DFT results

r2SCAN+rVV10 run on α-cristobalite SiO2(101) with 4.9 single silanols per nm², band of the O-H stretch of hydrogen-bonded OH bonded to Si (the 3rd highest in wavenumber of 3 such; one mode per cell) at the reacting site after the step O-SiMe3* + Sn(NMe2)4 → O-Sn(NMe2)3* + SiMe3(NMe2) (earlier: SiMe3(NMe2) binds at O-H and loses NMe2 as HNMe2), 1.6 nm² cell (remark: the product may have lower forms) finished: mean length of the bonds involved in the stretch = 1.004 Å, longitudinal interatomic force constant (Cartesian IFC) of the bond = 30.9 eV/Å², H···N H-bond distance = 1.70 Å